DFT results

* Mo$_3$Si (Pm-3n, No. 223), F interstitial defect, most stable site, F next to 1 Si and 3 Mo, F taken from F2 gas: DFT (r2SCAN) (remark: not checked against measurements) solution energy (without zero-point energy) 1.96 eV, solution energy (with zero-point energy) 2.01 eV
* SiGe (F-43m) with Bi on 0.926% of the Ge sites (2.2×10²⁰ cm⁻³), ordered alloy, periodic array of neutral dopants, at the undoped r2SCAN lattice, no spin-orbit coupling: TASK on r2SCAN geometries (remark: not checked against measurements) number of free electrons per dopant 1
* quartz (SiO$_2$) (P3$_2$21, No. 154), F interstitial defect, charge 0, spin 1/2, about C1 symmetry, nucleus: Si with 4 O at 1.60 to 1.68 Å, 1.68 Å from the atom with the most spin: hybrid DFT (HSE06) (remark: the isotropic part lacks core polarization) principal ²⁹Si hyperfine value (smallest in size) 29.1 MHz, principal ²⁹Si hyperfine value (middle in size) 30.6 MHz, principal ²⁹Si hyperfine value (largest in size) 31.4 MHz
* Si(111), with one Cl on each top Si atom, after adsorbing 10.4 Cl per nm², reaction HCl(g) → Cl(surface) + 1/2 H2(g), 1.15 nm² cell: r2SCAN+rVV10 (remark: this method missed its lab check on metals; a rebuilt layer, which a real surface needn't reach) mean reaction energy (from zero up to this coverage) -0.53 eV
* bixbyite In$_2$O$_3$ (Ia-3, No. 206), Ta substituting for In, C2-symmetric In site, charge +2: hybrid DFT (HSE06) on-site force constant of Ta (softest direction) 29.7 eV/Å², on-site force constant of Ta (intermediate direction) 32.2 eV/Å², on-site force constant of Ta (stiffest direction) 33.8 eV/Å²
* vitreous GeO$_2$, reaction Ge-O + H2 → Ge-H + H-O of one molecule with one Ge-O bond, at the bond with the lowest transition state found: rev-vdW-DF2 on r2SCAN+rVV10 geometries (remark: barely checked against measurements; a learned potential made the glass; probably about 0.2 eV too low, to judge by coupled cluster on molecules; reducing the cations instead may be far more favourable) activation barrier (from the molecule's lowest state beside the bond) 1.36 eV
* a-InGaZnO$_4$ (low density, 5.24 g/cc), Ga atom (with a share of the trapped electrons; neighbours O at 1.91, 1.93 and 1.94 Å; nearest metal Zn at 2.57 Å; 1.86 Å from the defect) at an O vacancy (charge 0; the missing O was bonded to 1 In, 2 Ga and 1 Zn; nearest metals Zn at 1.7 Å, Ga at 1.8 Å, Ga at 1.9 Å, In at 2.5 Å and Zn at 3.7 Å): HSE06 ΔSCF on r2SCAN geometries (remark: not checked against measurements; a learned potential made the glass) core-level Ga 2p binding-energy shift (relative to its element's mean in the defect-free film) -0.42 eV
* aqueous Si–N cleavage in a silicon nitride cluster model (ring Si(OH)$_2$NH(SiH$_2$NH)$_2$, site Si(OH)$_2$-NH, etching species OH⁻), 3 further explicit waters, etchant at 1 mol/L, associative path: PBE0-D3(BJ)/SMD//B3LYP-D4 (remark: this method missed its lab check; the change with temperature is unreliable; ωB97M-V's Si-N barriers are far below those from measured etch rates) log10 of the Eyring rate per bond in s⁻¹ (80 °C, 1 mol/L of etchant) 3.4
* Pb-doped antipolar orthorhombic Pbca HfO$_2$ with 3.12% Pb on the cation sites and 1.56% charge-compensating O vacancies on the O sites, stress-free, one quasi-random Hf31PbO63 cell: DFT-PBEsol (remark: not checked against measurements) energy relative to the polar Pca21 phase -13.1 meV per formula unit
* ZrO$_2$:In (Pca2₁, 12.5% cation-site substitution, 3.12% of O sites vacant for charge balance), stress-free, one quasi-random Zr28In4O62 cell, uniform polarization reversal with oxygen crossing the cation planes, through Pbcm: DFT (r2SCAN) (remark: not checked against measurements) switching barrier 140.5 meV per formula unit, energy of the reversed state relative to the start, with the dopants left in place 6.9 meV per formula unit, spontaneous polarization (half the charge switched along c) 70.0 μC/cm²
* amorphous Ga-Zn-O with Ga:Zn = 1:1, O atom (bonded to 3 Ga at 1.85 to 2.01 Å), defect-free, quenched sample 2: DFT (r2SCAN) (remark: such values missed their lab check; a learned potential made the glass) quadrupole coupling C_Q of ¹⁷O 6.07 MHz, field-gradient asymmetry η 0.39
* NbIr (Pmma, No. 51): RPBE (remark: not checked against measurements; the lattice has imaginary phonons at 295 K in one or more functionals) ballistic conductance per area (across the (111) plane) 0.984 ×10¹⁵ S/m², ballistic conductance per area (mean over all planes) 0.889 ×10¹⁵ S/m²
* interstitial Ir in organosilicate glass (SiCOH) with a CH3/Si ratio of 2/3, charge +2, Fermi level at mid-gap, mean over cells' lowest sites: HSE06 on r2SCAN geometries (remark: not checked against measurements; the glass is a bond-switching model) solution energy (against a free Ir atom) 0.86 eV
* free-standing (110) slab of tetragonal (P42/nmc) Hf$_{0.5}$Zr$_{0.5}$O$_2$ with 6 cation layers, indexed on a 3.6 × 3.6 × 5.2 Å cell, Hf and Zr in alternate planes, with 1 HCl taken up on each face per 26 Å² cell: r2SCAN on r2SCAN+rVV10 geometries (remark: not checked against measurements) energy of the crystal that it was cut from relative to the bulk monoclinic (P21/c) phase 114.1 meV per cation
* interstitial H$_2$ molecule in a-InGaZnO of composition In:Ga:Zn = 3:1:2, mean over sites beside voids: HSE06 (relaxed in HSE06) + transition-state theory with r2SCAN prefactors (remark: a learned potential made the glass; not checked against measurements) log10 of the lowest-barrier hop's rate per second (charge 0, H2 moves to another place, at 100 °C) -1.0, log10 of the lowest-barrier hop's rate per second (charge 0, H2 moves to another place, at 250 °C) 2.7, log10 of the lowest-barrier hop's rate per second (charge 0, H2 moves to another place, at 400 °C) 4.8
* substitutional Sn at the Ni site 3.3 Å below the Ni/Si-terminated NiSi(010) surface, axes b < a < c: RPBE on rescaled rev-vdW-DF2 geometries (remark: the same calculation in rev-vdW-DF2 missed its lab check on pure metals; metastable, as a structure with a displaced host atom lies over 1 eV lower) substitution energy (Sn taken from solid α-Sn, Ni returned to ferromagnetic solid Ni) 3.77 eV, segregation energy (from the like site 5.0 Å deep, negative if this site is favored) -0.15 eV